Formula, Symmetry, System, Functional, Remark, Result
β-Si3N4(0001) surface with 6.0 NH2 and 6.0 NH groups per nm², -, "N atom (in a molecule with no bond to the surface; bonded to 2 C and Ti; accepting an H bond from N; one of 4 alike) of intact adsorbed Ti(NMe2)4, surface coverage 0.67 nm⁻²", r2SCAN ΔSCF on r2SCAN+rVV10 geometries, not checked against measurements, shift in nitrogen 1s binding energy from that of nitrogen bonded to 2 C and Ti in gaseous tetrakis(dimethylamino)titanium -0.65 eV; initial-state part of the N 1s shift (relative to N bonded to 2 C and Ti in gaseous Ti(NMe2)4) 0.17 eV; final-state (screening) part of the N 1s shift (relative to N bonded to 2 C and Ti in gaseous Ti(NMe2)4) -0.82 eV
isolated slab with 5 metal-atom layers built from bulk non-polar Pbcn HfO2 in the (111) orientation, -, "indices in the a, b, c = 4.9, 5.7, 5.2 Å setting, adsorbate-free", one-shot HSE06 on r2SCAN+rVV10 orbitals and geometries, not checked against measurements; it may have no barrier to the lower form; only metastable, surface formation energy (mean of both faces) 1.35 J/m2; E_rel (reference: bulk monoclinic P21/c) 472.4 meV per cation
"palladium cluster containing 4 atoms, supported on iridium(111)", -, "most stable structure located, not reacted with the substrate", PBEsol, the same calculation in r2SCAN+rVV10 missed its lab check, "energy gain per atom on clustering of isolated adatoms (positive if clustering is favorable) 0.26 eV; single-atom removal energy, referenced to an isolated adatom on the surface 0.40 eV; formation energy per atom with respect to bulk metal 0.22 eV; cluster binding energy per atom with respect to atoms in vacuum (> 0 if bound) 4.22 eV; binding energy relative to separate adsorbed clusters of 2 and 2 atoms (positive if bound) 0.62 eV"
amorphous MgAl2O4, -, "one Kr atom, at one cell's bottleneck, in a ring of 4 Al, 2 Mg and 6 O atoms, centred 1.55 Å from the nearest atom of the undisturbed glass, closest contact Kr to Al 2.59 Å, at the transition state", r2SCAN+rVV10, a learned potential made the glass; bonds of the glass change; a lower path may be missing, maximum guest harmonic frequency in the frozen-host approximation 220 cm-1; 2nd highest harmonic frequency from the guest-only partial Hessian 170 cm-1
wurtzite-type AlN containing 2.08 at.% substitutional arsenic on an anion basis, -, "no applied stress, Al48N47As supercell, polarization reversed uniformly by way of the layered hexagonal phase", r2SCAN, not checked against measurements, "ferroelectric switching barrier 259.2 meV per formula unit; energy difference between the reversed and initial states at fixed dopant positions 0.0 meV per formula unit; c-axis spontaneous polarization, half the polarization change on switching 132.8 μC cm⁻²"
"initially bare Si(100), with buckled dimers (p(2×2)), then modified (added Br: 1.7 per nm²)", -, "recoil ejection of SiBr from the surface, kick along the outward normal to the group SiBr as a whole, which has 3 Si-Si bonds to the surface and whose Si lies 2.08 Å below the highest atom, 1.18 nm² cell at 0 K", r2SCAN, Bader's method divides the host's own bonds unreliably, Bader effective charge of the struck silicon atom before momentum transfer 0.66 e; average Bader charge on the bonded Si neighbours prior to recoil 0.14 e
CH3 on acac-precovered Ru(0001) (2.5 acac/nm²), -, "1.59 nm² cell, acac: acetylacetonate", RPBE//rev-vdW-DF2, the same calculation in rev-vdW-DF2 missed its lab check on clean surfaces, binding energy to the surface (negative if bound) -1.22 eV
"C-substituted o-Hf0.5Zr0.5O2 (Pca2₁, polar) with C on 1.56% of anion sites and compensating vacancies on 1.56% of O sites", -, "fully relaxed, single Hf16Zr16CO62 SQS", LDA, not checked against measurements, a-axis length 5.174 Å; b-axis length 5.016 Å; lattice parameter c 5.037 Å
bare Rh(111), -, "band of the antisymmetric C-H stretch of CH3 bonded to C (the 3rd highest in wavenumber of 3 such; one mode per cell) at the reacting site after the step ZnEt2 → ZnEt* + Et*, 1.0 nm² cell", PBEsol, the product may have lower forms, bond length averaged over the stretching bonds 1.122 Å
adsorbed Au monomer on Ge(100)-(2×1) with one H at each end of every surface dimer, -, -, r2SCAN+rVV10, "this method missed its lab check on metal adatoms; the adatom is metastable, as it's lower once it enters or rearranges the surface", atomic adsorption energy with respect to the isolated atom (negative means binding) -2.301 eV
Zr, P63/mmc, Ga impurity, PBEsol on r2SCAN geometries, the same calculation in r2SCAN missed its lab check on differences between solutes, "equilibrium vacancy-mechanism diffusion activation energy Q, measured from its lowest-energy site 3.10 eV"
Ti substitution for Al at the coincidence-lattice interface between IrAl(110) and O-terminated α-quartz SiO2(0001), -, "one impurity atom per 1.27 nm², near-coincidence match of 10:6 surface cells, in-plane rotation 0°, misfit accommodated by straining SiO2 1.4% and -0.6%", RPBE, "not checked against measurements; an idealized interface, with no sites tried inside the SiO2; the partner has distorted", "E_seg,min (from a substitutional site in bulk IrAl, negative if bound) -1.03 eV"
interstitial O near the interface of amorphous Al2O3 on amorphous InGaZnO4, -, "5.0 Å into the amorphous Al2O3 from interface 2, bonded to 1 O at charge +2, bonded to 3 Al at charge -2", HSE06, one site in one model; a metastable level; not converged with the cell's size; its depth differs with its charge; this method missed its lab check, (-1/-2) charge transition level above the a-Al2O3 VBM 1.55 eV; trap level (-1/-2) below E_C of a-Al2O3 3.89 eV
gaseous MgPh2, -, name: diphenylmagnesium, binary-encounter-Bethe (BEB) theory on G0W0 levels//ωB97X-D3(BJ), not checked against measurements, total cross section for ionization by electron impact at 10 eV 0.993 Å²; total cross section for ionization by electron impact at 12 eV 3.12 Å²; total cross section for ionization by electron impact at 15 eV 7.20 Å²; total cross section for ionization by electron impact at 20 eV 14.3 Å²; total cross section for ionization by electron impact at 30 eV 24.0 Å²; total cross section for ionization by electron impact at 50 eV 31.2 Å²
AlCl3* → AlCl2* + Cl* on Al/Rh-terminated RhAl(110) with 5.9 Cl/nm² preadsorbed, -, slab area 1.01 × 10⁻¹⁴ cm² per cell, r2SCAN+rVV10//rev-vdW-DF2, "the same calculation in rev-vdW-DF2 missed its lab check on clean surfaces' barriers; the saddle has no imaginary mode on a rigid slab; the layer rearranges into a higher form than its reference, and a lower one may exist; any barrier to entering the layer is left out", "apparent activation barrier, referenced to the gas-phase reactant -0.59 eV"
"AlCl2I on θ-CuAl2(101), Al/Cu termination", -, -, rev-vdW-DF2, this method missed its lab check, "binding energy to the surface (negative if bound) -1.70 eV; reaction energy to form it from solid aluminum and gaseous HCl, HI and H2 -4.60 eV"